Computed values

Ga on Ge's site next to S on Ge's site in diamond-cubic Ge in Fd-3m (at the measured lattice, charge +1) was studied in DFT-r2SCAN (remark: such values missed their lab check; one k-point can split like atoms by about 0.3 eV), where its initial-state Ge 2p binding-energy shift from the perfect crystal (mean over 3 atoms 3.1 Å from the defect's centre, the lower in value of 2 sorts there) equals -0.12 eV, its initial-state Ge 2p binding-energy shift from the perfect crystal (mean over 3 atoms 3.1 Å from the defect's centre, the higher in value of 2 sorts there) equals 1.01 eV, its initial-state Ge 2p binding-energy shift from the perfect crystal (mean over 4 atoms 4.2 Å from the defect's centre) equals 0.29 eV, its initial-state Ge 2p binding-energy shift from the perfect crystal (mean over 3 atoms 5.0 Å from the defect's centre) equals 0.09 eV and its initial-state Ge 2p binding-energy shift from the perfect crystal (mean over 3 atoms 5.1 Å from the defect's centre) equals 0.30 eV.